First-principles data

- hexagonal ordered Ge0.5Si0.5C (P-6m2, hexagonal), uniaxial strain ε = +1% along [1-100]: PET-OMAD-S+D3(BJ) (machine-learned potential) energy relative to the unstrained cell 1.652 meV/atom, uniaxial stress, positive in tension 3.971 GPa
- PtSeSO8 (Cm), +1.6% biaxial strain in the (010) plane, other dimensions held: PET-OMat-S+D3(BJ) (machine-learned potential) energy relative to the unstrained cell 1.414 meV/atom, mean in-plane stress, positive in tension 0.969 GPa
- trigonal Sn3Ge8Pb (P3m1, trigonal), -0.75% biaxial strain parallel to (11-20): rVV10 energy relative to the unstrained cell 0.971 meV/atom, mean in-plane stress, positive in tension -0.625 GPa
- NaLiCdO2 (P3m1), +3% biaxial strain in the (11-20) plane: AM05 energy relative to the unstrained cell 8.225 meV/atom, mean in-plane stress, positive in tension 3.285 GPa
- trigonal KNaTiF6 (P312, trigonal), +1% biaxial strain parallel to (10-10): PET-OMat-S (machine-learned potential) energy relative to the unstrained cell 0.369 meV/atom, mean in-plane stress, positive in tension 0.339 GPa
- ZnO2 (Pa-3), -0.5% biaxial strain in the (110) plane: PBEsol energy relative to the unstrained cell 0.393 meV/atom, mean in-plane stress, positive in tension -1.310 GPa
- trigonal Hg3Zn5S5Se3 (P3m1, trigonal), +2.4% biaxial strain parallel to (0001): Stillinger-Weber (force field) energy relative to the unstrained cell 9.632 meV/atom, mean in-plane stress, positive in tension 2.843 GPa
- tetragonal Zn3S2Te (I-4m2, tetragonal), uniaxial strain ε = -0.5% along [001]: PBEsol energy relative to the unstrained cell 0.097 meV/atom, uniaxial stress, positive in tension -0.240 GPa